First-principles data

Calculations on the (101̄) facet of monoclinic LaAu₃Ge (space group Cm) (terminated by Au over 2 Au) with r2SCAN yield a workfunction of 3.86 eV.
With r2SCAN, we obtain for the (110) facet of monoclinic Bi₂(SeO₃)₂(SeO₄) (space group C2/c) (terminated by O over a half-occupied layer of O and Se) a Δz of surface O (positive away from the slab center) of -0.28 angstrom.
Calculations on the (010) surface of Mg(VO)2(PO4)2 (space group P21/c) (ending in half a plane of O over V) with r2SCAN+U yield a calculated surface gap of 1.82 eV.
With r2SCAN+rVV10 with HSE06 band edges, we obtain for substitutional Nb on the Hf site in hexagonal HfS₂ (space group P6₃/mmc) a donor level (1+/0) above E_v of 1.04 eV, a donor level (1+/0) below E_c of 0.84 eV, an acceptor level (0/1−) above E_v of 1.55 eV and an acceptor level (0/1−) below E_c of 0.33 eV.